formula, case, functional, remark, reaction energy per molecule relative to the uncoated surface and gas-phase molecules (negative = favorable) [eV]
bare rutile TiO2(110), "ordered monolayer of the carboxylic acid C7HF5O2 (R-COOH → RCOO* + H*, R = pentafluorophenyl, H* on a surface anion), 2.09 molecules per nm², 2 per cell", optB88-vdW on rev-vdW-DF2 geometries, not checked against measurements; sensitive to the slab's thickness, -2.36